Calculated properties

r2SCAN+U run on Fe2B2O5 [P-1], (10-1) surface, ending in O over Fe, B and 2 O finished: on-site magnetic moment μ of the outermost Fe atoms = 3.35 μB
DFT-r2SCAN run on YNiAl4 [Cmcm], (010) surface, ending in Al over Y finished: work function φ = 4.28 eV
r2SCAN with HSE06 band edges run on trigonal YAlTeO6 [P-31c, trigonal], V_O defect, at the allowed chemical potentials that minimize its formation energy (remark: further charges may be stable) finished: charge-state +2 formation energy (E_F at the VB maximum) = -2.54 eV, charge-state +1 formation energy (E_F at the VB maximum) = -0.34 eV, charge-state 0 formation energy (E_F at the VB maximum) = 2.09 eV
DD-RSH-CAM run on orthorhombic MgZnSe2 [Pmn21, orthorhombic], H_i defect finished: (+/-) level relative to the valence band maximum = 2.22 eV, (+/-) level's depth below the conduction band minimum = 1.55 eV
r2SCAN with HSE06 band edges run on Li5La5Si4N12 [P-4b2], Mg on Li's site, site 2c at 0 0.5 0 (remark: further charges may be stable) finished: (+/0) level relative to the valence band maximum = 3.48 eV, (+/0) level's depth below the conduction band minimum = 0.06 eV
DFT-HSE06 run on Ga4SbAs3 [P-43m], (110) surface, ending in Ga2SbAs over Ga2As2, from the bulk band edges finished: VBM depth below vacuum = 5.12 eV
DFT-r2SCAN run on wurtzite BeO, H hopping between interstitial positions, q = -1 finished: energy barrier for migration within the (0 0 1) plane = 1.37 eV, upper bound for the barrier height of long-range 3-D migration = 1.69 eV
DFT-r2SCAN run on tetragonal HoMn4Al8 [I4/mmm, tetragonal], dilute In dopant (remark: it replaces Al; with a chemical potential of -0.23 eV for the replaced atom) finished: solution energy relative to the elemental solute = 0.46 eV
r2SCAN with HSE06 band edges run on orthorhombic CaIn2S4 [Cccm, orthorhombic], Ni_In defect, at the allowed chemical potentials that minimize its formation energy finished: charge-state +3 formation energy (E_F at the VB maximum) = 1.29 eV, charge-state +2 formation energy (E_F at the VB maximum) = 1.12 eV, charge-state +1 formation energy (E_F at the VB maximum) = 0.95 eV, charge-state 0 formation energy (E_F at the VB maximum) = 1.29 eV, charge-state -1 formation energy (E_F at the VB maximum) = 2.38 eV, charge-state -2 formation energy (E_F at the VB maximum) = 5.33 eV
DFT-HSE06 run on wurtzite AlN [P63mc], B on Al's site next to C on N's site (remark: B_Al–C_N(+3) has rearranged away from the named sites) finished: (3+/2+) level relative to the valence band maximum = 0.97 eV, (3+/2+) level's depth below the conduction band minimum = 4.63 eV
r2SCAN+rVV10 run on Sr0.762Ca2.238SnO [Pm-3m, cubic], random substitutional alloy finished: alloy mixing energy E_mix = 16.9 meV/atom, solid-solution interaction parameter W = 0.149 eV per shared site, density = 4.14 g/cc, excess volume relative to Vegard's law = 0.4 %
r2SCAN+rVV10 run on monoclinic Ba2LaInSe4(001) surface [P2/m, monoclinic], top layer half a plane of BaIn, then 2 Se finished: outward displacement of the outermost In atoms relative to the slab centre = -0.42 angstrom, outward displacement of the outermost Ba atoms relative to the slab centre = -0.37 angstrom